Computed values

Crystal & Case & Method & Remark & Energy of the reversed state relative to the start, with the dopants left in place [meV per formula unit] & Spontaneous polarization (half the charge switched along c) [μC/cm²] \\
\hline
erbium-doped HfO$_2$ in the polar Pca2_1 phase, Er on 6.25% of cation sites with compensating V_O on 1.56% of O sites & (001) film, 0% biaxial strain, Hf$_{30}$Er$_2$O$_{63}$ SQS cell, homogeneous polarization switching with polar and spacer layers interchanged & GGA-PBEsol & not checked against measurements & 16.0 & 49.5 \\